According to N12, NaAuSe [Cmme] has a transverse wave speed c_T in a polycrystalline solid of 1.104 km/s and a Debye characteristic temperature from elastic data of 124.2 K.
According to DFT (r2SCAN), Pb2LaBiO6 [C2/m] (remark: doubtful: two programs disagree under PBEsol) has a transverse wave speed c_T in a polycrystalline solid of 2.155 km/s and a Debye characteristic temperature from elastic data of 281.3 K.